DFT results

Within r²SCAN, O vacancy with 2 added H atoms near the amorphous HfO₂/amorphous In₂O₃ interface (0.0 Å into the a-HfO₂ from interface 1) (remark: one site in one model; the passivant doesn't stay bonded at the defect; its depth differs with its charge; this method missed its lab check) is found to have a O-H bond length (charge state +4) of 0.973 Å, a harmonic O-H stretch wavenumber (charge state +4) of 3634 cm-1, an anharmonic O-H stretch wavenumber (charge state +4) of 3443 cm-1, a harmonic O-D stretch wavenumber (charge state +4) of 2645 cm-1 and an anharmonic O-D stretch wavenumber (charge state +4) of 2544 cm-1.

the gas-phase dissociative ionization e⁻ + InH3(PMe3) → InH2(PMe3) + H⁺ + 2 e⁻ was studied in r2SCAN-D4//ωB97X-D3(BJ) (remark: not checked against measurements), where its thermochemical threshold energy at 0 K equals 16.61 eV.

gaseous CuF(OH) (name: fluoro(hydroxo)copper) was studied in ωB97M-V without VV10//ωB97X-D3(BJ), where its dipole moment equals 2.67 D.

The Taᵢ defect in 1T-HfS₂ was studied in HSE06 (remark: a lower state may be missing; spin-orbit coupling matters here, and is left out; a less sure level; less sure for a partly filled d or f shell; this method missed its lab check), where its transition level above valence band (+3/+2) equals 1.11 eV, its transition level below conduction band (+3/+2) equals 0.73 eV, its transition level above valence band (+2/+1) equals 1.43 eV and its transition level below conduction band (+2/+1) equals 0.40 eV.

the Σ11 (113)[1-10] symmetric tilt grain boundary in CsCl-type RhAl was studied in PBEsol (remark: not checked against measurements), where its grain boundary energy equals 1.437 J/m².

amorphous Ir65O35 (melt-quenched, atoms at rest) was studied in PBEsol + Kubo-Greenwood (remark: the same calculation in r2SCAN missed its lab check on glasses; its elements have begun to separate, so it may depend on the cell's size; a learned potential made the glass), where its residual resistivity equals 158 μΩ cm.

F atom loss from gaseous C₅F₁₀O to form CF₃C(O)C(CF₃)₂ (parent molecule: perfluoro(3-methyl-2-butanone)) was studied in PBE0-D3(BJ)//ωB97X-D3(BJ) (remark: not checked against measurements), where its bond dissociation energy at 0 K equals 4.23 eV.

nitrogen substituting for oxygen in amorphous indium gallium oxide with In:Ga = 3:1 was studied in r²SCAN (remark: a learned potential made the glass; not checked against measurements, and a related check on crystals missed), where its standard deviation over sites of the transition level (+1/-1) equals 0.22 eV and its standard deviation over sites of the transition level above valence band (+1/-1) equals 0.24 eV.